First-principles data

formula & case & theory & remark & O 1s XPS binding energy shift (initial-state approximation) referenced to the mean of all O sites in the defect-free film [eV] & ΔE$_B$(O 1s, initial state) with respect to the same site in the defect-free cell [eV] \\
\hline
low-density amorphous InGaZnO$_4$ (4.75 g/cm³) & O atom (of a hydroxyl; neighbours Zn at 2.12 Å (which has 4 O), Zn at 2.13 Å (4 O), In at 2.21 Å (6 O); H at 0.996 Å; 1.0 Å from the defect) at interstitial H (charge +1; as a hydroxyl; nearest metals Zn at 2.5 Å, In at 2.6 Å, Zn at 2.6 Å, In at 2.8 Å and In at 3.0 Å) & r²SCAN & not checked against measurements; a learned potential made the glass; without the cell's charged background, about 0.2 eV higher per unit of positive charge; with the core hole its sign may differ & 1.59 & 1.40 \\